DFT results

HSE06 gives As at an interstitial site in MgZn7Se8 (space group F-43m) (ordered phase of the alloy) (remark: a lower state may be missing; a further charge may be stable; this method missed its lab check) a minimum stable charge state of -1 e. DD-RSH-CAM gives Re on Al's site in GaAl7N8 (space group Cm) (an ordered alloy, on the 4b site with 4 N neighbours at a mean 1.89 Å) (remark: a charge may not be stable) a minimum stable charge state of -2 e. r2SCAN with HSE06 band edges gives a Ti atom occupying a Si lattice site in alpha-trisilicon tetranitride (space group P31c) (Wyckoff position 6c, coordinated by 4 N at an average distance of 1.74 Å) (remark: a charge may not be stable; the carriers may be the host's own; this method missed its lab check) a minimum stable charge state of -3 e. DD-RSH-CAM gives interstitial Pd in B4C (space group Cm) (remark: a lower state may be missing; this method missed its lab check) a minimum stable charge state of -2 e. DD-RSH-CAM predicts that Fe at an interstitial site in cubic zinc monosulfide (remark: a lower state may be missing; a further charge may be stable; this method missed its lab check) has a minimum stable charge state of 0.00 e. HSE06 gives interstitial Au in ZnInGaO4 (space group R3m) (remark: a further charge may be stable; a lower state may be missing; this method missed its lab check) a minimum stable charge state of 0.00 e. r2SCAN+rVV10 with HSE06 band edges predicts that an I atom occupying a Se lattice site in 2H-molybdenum(IV) selenide (remark: a charge may not be stable; this method missed its lab check) has a minimum stable charge state of -1 e. DD-RSH-CAM predicts that C at an interstitial site in luzonite-type Ga3AlAs4 (ordered phase of the alloy) (remark: a lower state may be missing; a charge may not be stable; this method missed its lab check) has a minimum stable charge state of -2 e. DD-RSH-CAM gives a Pd atom occupying an Al lattice site in Ga3AlP4 (space group P-43m) (ordered phase of the alloy) (remark: a charge may not be stable) a minimum stable charge state of -3 e. HSE06 gives a Bi atom occupying an Al lattice site in rhombohedral aluminium trifluoride a minimum stable charge state of -2 e.